- ordered Hf0.5Zr0.5O2 (Pc), defect pair of hafnium-site tantalum and hafnium-site strontium, polar orthorhombic phase, Hf and Zr in alternate (001) planes, charge -2, spin 1/2, about C1 symmetry, nucleus: Sr with 8 O at 2.26 to 3.08 Å, part of the defect, 3.52 Å from the atom with the most spin: DD-PBE0 on HSE06 geometries (remark: the isotropic part lacks core polarization) isotropic ⁸⁷Sr hyperfine coupling constant 0.19 MHz, axial part (A∥ − A_iso)/2 of the ⁸⁷Sr hyperfine interaction -0.06 MHz
- monoclinic ZrO2 (P21/c), defect pair of zirconium-site strontium and zirconium-site niobium, charge -2, spin 1/2, about C1 symmetry, nucleus: Sr with 7 O at 2.29 to 2.48 Å, part of the defect, 3.34 Å from the atom with the most spin: PBEsol on HSE06 geometries (remark: the isotropic part lacks core polarization) isotropic ⁸⁷Sr hyperfine coupling constant -0.07 MHz, axial part (A∥ − A_iso)/2 of the ⁸⁷Sr hyperfine interaction -0.14 MHz
- antiferrodistortive SrTiO3, titanium-site cobalt, charge 0, spin 1/2, about C1 symmetry, nucleus: Sr with 12 O at 2.68 to 2.83 Å, 3.33 Å from the atom with the most spin: PBEsol on HSE06 geometries (remark: some of the distortion may be the host's own; the isotropic part lacks core polarization) isotropic ⁸⁷Sr hyperfine coupling constant -1.59 MHz, axial part (A∥ − A_iso)/2 of the ⁸⁷Sr hyperfine interaction -0.50 MHz
- monoclinic HfO2, defect pair of hafnium-site tungsten and hafnium-site strontium, charge -2, spin 1, about C1 symmetry, nucleus: Sr with 7 O at 2.27 to 2.47 Å, part of the defect, 3.34 Å from the atom with the most spin: r²SCAN on HSE06 geometries (remark: the isotropic part lacks core polarization) isotropic ⁸⁷Sr hyperfine coupling constant -1.07 MHz, axial part (A∥ − A_iso)/2 of the ⁸⁷Sr hyperfine interaction -0.13 MHz